Computed values

Q: What does r2SCAN give for SrAu3Si (space group I4mm)?
A: The Sr 4d partial density of states at the Fermi level per eV per Sr atom is 0.36, the Au 5d partial density of states at the Fermi level per eV per Au atom is 0.092 and the Si 3p partial density of states at the Fermi level per eV per Si atom is 0.53.

Task: estimate the r2SCAN result for Hf4GaSi3 (space group #25).
Answer: Hf 5d partial density of states at the Fermi level per eV per Hf atom 0.56, Ga 4s partial density of states at the Fermi level per eV per Ga atom 0.006, Ga 4p partial density of states at the Fermi level per eV per Ga atom 0.10 and Si 3p partial density of states at the Fermi level per eV per Si atom 0.078

Task: estimate the r2SCAN result for Sr2AgGa3 (space group #69).
Answer: Sr 4d partial density of states at the Fermi level per eV per Sr atom 0.38, Ag 4d partial density of states at the Fermi level per eV per Ag atom 0.042, Ga 4s partial density of states at the Fermi level per eV per Ga atom 0.024 and Ga 4p partial density of states at the Fermi level per eV per Ga atom 0.53

Q: What does r2SCAN give for Nb2Mo8Mn (space group #12)?
A: The Nb 4d partial density of states at the Fermi level per eV per Nb atom is 0.48, the Mo 4d partial density of states at the Fermi level per eV per Mo atom is 0.56 and the Mn 3d partial density of states at the Fermi level per eV per Mn atom is 0.75.

Task: estimate the r2SCAN result for Mg4Ag2ZnGa2 (space group P-1).
Answer: Ag 4d partial density of states at the Fermi level per eV per Ag atom 0.028, Zn 3d partial density of states at the Fermi level per eV per Zn atom 0.003, Ga 4s partial density of states at the Fermi level per eV per Ga atom 0.044 and Ga 4p partial density of states at the Fermi level per eV per Ga atom 0.40

Task: estimate the r2SCAN result for MgCo2IrC (space group #123).
Answer: Co 3d partial density of states at the Fermi level per eV per Co atom 0.46, Ir 5d partial density of states at the Fermi level per eV per Ir atom 0.24 and C 2p partial density of states at the Fermi level per eV per C atom 0.10

Q: What does r2SCAN give for CrNi5Pd2 (space group #139)?
A: The Cr 3d partial density of states at the Fermi level per eV per Cr atom is 1.42, the Ni 3d partial density of states at the Fermi level per eV per Ni atom is 0.96 and the Pd 4d partial density of states at the Fermi level per eV per Pd atom is 0.57.

Q: What does r2SCAN give for Ti2VGaC (space group P4/mmm)?
A: The Ti 3d partial density of states at the Fermi level per eV per Ti atom is 0.47, the V 3d partial density of states at the Fermi level per eV per V atom is 0.26, the Ga 4s partial density of states at the Fermi level per eV per Ga atom is 0.002, the Ga 4p partial density of states at the Fermi level per eV per Ga atom is 0.037 and the C 2p partial density of states at the Fermi level per eV per C atom is 0.015.

Task: estimate the r2SCAN result for Mg8PtSn2 (space group #71).
Answer: Pt 5d partial density of states at the Fermi level per eV per Pt atom 0.12, Sn 5s partial density of states at the Fermi level per eV per Sn atom 0.034 and Sn 5p partial density of states at the Fermi level per eV per Sn atom 0.41

Q: What does r2SCAN give for TiTaCrRh (space group #216)?
A: The Ti 3d partial density of states at the Fermi level per eV per Ti atom is 0.26, the Ta 5d partial density of states at the Fermi level per eV per Ta atom is 0.21, the Cr 3d partial density of states at the Fermi level per eV per Cr atom is 0.24 and the Rh 4d partial density of states at the Fermi level per eV per Rh atom is 0.22.

Task: estimate the r2SCAN result for Hf2Zn3Ga3 (space group Pmmm).
Answer: Hf 5d partial density of states at the Fermi level per eV per Hf atom 0.53, Zn 3d partial density of states at the Fermi level per eV per Zn atom 0.010, Ga 4s partial density of states at the Fermi level per eV per Ga atom 0.011 and Ga 4p partial density of states at the Fermi level per eV per Ga atom 0.14

Q: What does r2SCAN give for ScPt2Zn2Ga2 (space group R-3m)?
A: The Sc 3d partial density of states at the Fermi level per eV per Sc atom is 1.06, the Pt 5d partial density of states at the Fermi level per eV per Pt atom is 0.21, the Zn 3d partial density of states at the Fermi level per eV per Zn atom is 0.016, the Ga 4s partial density of states at the Fermi level per eV per Ga atom is 0.055 and the Ga 4p partial density of states at the Fermi level per eV per Ga atom is 0.48.